formula	space group	system	method	remark	volume [Å³/atom]
NbBPb2	R3m	-	PET-OMat-S (machine-learned potential)	doubtful: it relaxed to a cell whose proportions differ from the given one's by over 8%	24.4
Cr2TiS4	C2/m	+2% uniaxial strain along [001]	SevenNet-0 (machine-learned potential)	-	17.1
Cd₄SSeTe₂	P3m1, trigonal	-	Stillinger-Weber (force field)	-	29.9
ordered Nb$_{0.5}$Ta$_{0.5}$	P4/mmm, no. 123	-	DFT (PBE)	-	18.6